| crystal | symmetry | theory | result |
|---|---|---|---|
| Y3NiPd2 | P2_1/m, #11 | DFT-r2SCAN | per-atom electron population of the occupied Y(4d) states 2.0; barycentre of the filled part of the Y 4d band referenced to the Fermi energy -2.11 eV; per-atom electron population of the occupied Ni(3d) states 8.9; barycentre of the filled part of the Ni 3d band referenced to the Fermi energy -1.57 eV; per-atom electron population of the occupied Pd(4d) states 9.3; barycentre of the filled part of the Pd 4d band referenced to the Fermi energy -3.54 eV |
| Zr3Cu9Al2 | Immm, #71 | DFT-r2SCAN | per-atom electron population of the occupied Zr(4d) states 3.2; barycentre of the filled part of the Zr 4d band referenced to the Fermi energy -2.22 eV; per-atom electron population of the occupied Cu(3d) states 9.7; barycentre of the filled part of the Cu 3d band referenced to the Fermi energy -3.40 eV; per-atom electron population of the occupied Al(3p) states 2.7; barycentre of the filled part of the Al 3p band referenced to the Fermi energy -3.43 eV |
| LiNb2B6 | P6/mmm, #191 | DFT-r2SCAN | per-atom electron population of the occupied Nb(4d) states 4.0; barycentre of the filled part of the Nb 4d band referenced to the Fermi energy -3.89 eV; per-atom electron population of the occupied B(2p) states 2.5; barycentre of the filled part of the B 2p band referenced to the Fermi energy -4.72 eV |
| TiIr5Al4 | P4/mmm, #123 | DFT-r2SCAN | per-atom electron population of the occupied Ti(3d) states 2.8; barycentre of the filled part of the Ti 3d band referenced to the Fermi energy -2.70 eV; per-atom electron population of the occupied Ir(5d) states 8.1; barycentre of the filled part of the Ir 5d band referenced to the Fermi energy -3.73 eV; per-atom electron population of the occupied Al(3p) states 2.2; barycentre of the filled part of the Al 3p band referenced to the Fermi energy -5.31 eV |